Calculated properties

Li$_{2}$WSe$_{4}$ [No. 82] by r²SCAN+rVV10 → mass density 4.77 g cm⁻³, ΔE vs. competing phases 151 meV per atom, crystal binding energy relative to isolated atoms 3.93 eV per atom
LaYNi$_{4}$As$_{4}$ [No. 123] by r2SCAN meta-GGA → mass density 7.58 g cm⁻³, ΔE vs. competing phases 52 meV per atom, crystal binding energy relative to isolated atoms 4.68 eV per atom, Fermi-level density of states 0.45 per eV per atom
Be2SnSiP4 [I-4] by r2SCAN meta-GGA → mass density 3.28 g cm⁻³, ΔE vs. competing phases 18 meV per atom, crystal binding energy relative to isolated atoms 3.99 eV per atom
CdIn$_{3}$SnP$_{5}$ [No. 20] by r²SCAN+rVV10 → mass density 4.78 g cm⁻³, ΔE vs. competing phases 2 meV per atom, crystal binding energy relative to isolated atoms 3.32 eV per atom
half-Heusler ScPtSb [F-43m] by r2SCAN meta-GGA → mass density 9.37 g cm⁻³, ΔE vs. competing phases -268 meV per atom
Tm$_{2}$Mo$_{2}$O$_{7}$ [No. 1] by r²SCAN+U → mass density 7.94 g cm⁻³, ΔE vs. competing phases 54 meV per atom
ThZr$_{6}$Ni$_{7}$In$_{3}$PbBi$_{3}$ [No. 146] by r2SCAN meta-GGA → mass density 9.23 g cm⁻³, ΔE vs. competing phases 26 meV per atom, crystal binding energy relative to isolated atoms 4.80 eV per atom
Sc4TiTaMo4C10 [P-3m1] by r2SCAN meta-GGA → mass density 6.89 g cm⁻³, ΔE vs. competing phases 16 meV per atom, crystal binding energy relative to isolated atoms 6.92 eV per atom, Fermi-level density of states 0.48 per eV per atom
Li2Zr7S9 [P-6m2] by r2SCAN meta-GGA → mass density 4.89 g cm⁻³, crystal binding energy relative to isolated atoms 5.66 eV per atom, Fermi-level density of states 0.235 per eV per atom
BeSiO$_{3}$ [No. 9] by r2SCAN meta-GGA → mass density 2.68 g cm⁻³, ΔE vs. competing phases 92 meV per atom, crystal binding energy relative to isolated atoms 6.32 eV per atom
Th3P4-type Nd$_{3}$S$_{4}$ by r²SCAN+rVV10 → mass density 5.94 g cm⁻³, ΔE vs. competing phases 28 meV per atom, Fermi-level density of states 0.68 per eV per atom [lab value: density 6.02 g/cm³ (x-ray)]
LiAlSi$_{3}$C$_{4}$ [No. 186] by r2SCAN meta-GGA → mass density 3.04 g cm⁻³, crystal binding energy relative to isolated atoms 5.65 eV per atom
Li$_{2}$CuSb [No. 216] by r2SCAN meta-GGA → mass density 5.30 g cm⁻³, ΔE vs. competing phases 33 meV per atom, crystal binding energy relative to isolated atoms 2.87 eV per atom
BeH$_{2}$ [No. 72] by r2SCAN meta-GGA → mass density 0.57 g cm⁻³, crystal binding energy relative to isolated atoms 2.87 eV per atom [lab value: BeH2 (amorphous): density 0.65 g/cm³ (298 K)]
TiGe2 [P6222] by r2SCAN meta-GGA → mass density 6.77 g cm⁻³, ΔE vs. competing phases 62 meV per atom, crystal binding energy relative to isolated atoms 4.52 eV per atom, Fermi-level density of states 0.42 per eV per atom [lab value: TiGe2 (TiSi2 type, Fddd): density 6.69 g/cm³ (X-ray)]
MgZrSb2O8 [Immm] by r2SCAN meta-GGA → mass density 5.72 g cm⁻³, ΔE vs. competing phases 44 meV per atom, crystal binding energy relative to isolated atoms 5.29 eV per atom
AgScS$_{2}$ [No. 164] by r²SCAN+rVV10 → mass density 4.75 g cm⁻³, ΔE vs. competing phases -15 meV per atom, crystal binding energy relative to isolated atoms 4.82 eV per atom
LiGaO2 [Cm] by r2SCAN meta-GGA → mass density 4.24 g cm⁻³, ΔE vs. competing phases 27 meV per atom, crystal binding energy relative to isolated atoms 4.71 eV per atom [lab value: LiGaO2 (orthorhombic, class 2mm, Pna21): density 4.19 g/cm³]
Cu2V2O7 [P21/c] by r²SCAN+U → mass density 4.37 g cm⁻³, ΔE vs. competing phases 21 meV per atom [lab value: Cu2V2O7 (β (ziesite), C2/c): density 3.86 g/cm³ (measured specific gravity, synthetic)]
Zn4Sn3O10 [Pmn21] by r2SCAN meta-GGA → mass density 6.37 g cm⁻³, ΔE vs. competing phases 18 meV per atom, crystal binding energy relative to isolated atoms 4.33 eV per atom
3R-MoSeS [R3m] by vdW-DF-cx → mass density 6.12 g cm⁻³, ΔE vs. competing phases 6 meV per atom
PdS$_{2}$ [No. 164] by HSE06+D3 → mass density 5.83 g cm⁻³ [lab value: PdS2 (Pbca): density 4.75 g/cm³]
PbPo [No. 194] by r²SCAN+rVV10 → mass density 9.45 g cm⁻³, ΔE vs. competing phases 100 meV per atom, crystal binding energy relative to isolated atoms 3.01 eV per atom, Fermi-level density of states 0.05 per eV per atom [lab value: PbPo (halite, Fm-3m): density 9.6 g/cm³]
PtAuInBi [No. 156] by r2SCAN meta-GGA → mass density 12.99 g cm⁻³, ΔE vs. competing phases 51 meV per atom, crystal binding energy relative to isolated atoms 3.73 eV per atom, Fermi-level density of states 0.39 per eV per atom